formula; space group; case; functional; remark; surface energy referenced to the bulk and molecular H₂ [J m-2]
ordered Si₀.₅Ge₀.₅(112̄0); R3̄m; d_slab = 5.9 Å, hydrogen termination; DFT (PBE); doubtful: it includes the strain energy of another functional's geometry; 0.220
R8 Ge; R-3; (10-10) surface, 9.4 Å film, hydrogen-capped; r2SCAN meta-GGA; doubtful: it includes the strain energy of another functional's geometry; 0.286
3C-silicon carbide(110); F4̄3m; d_slab = 9.3 Å, hydrogen termination; PET-OMat-S+D3(BJ) (machine-learned potential); -; 0.105
hexagonal diamond silicon(112̄0); P6₃/mmc; d_slab = 5.7 Å, hydrogen termination; DFT (PBE); doubtful: it includes the strain energy of another functional's geometry; 0.156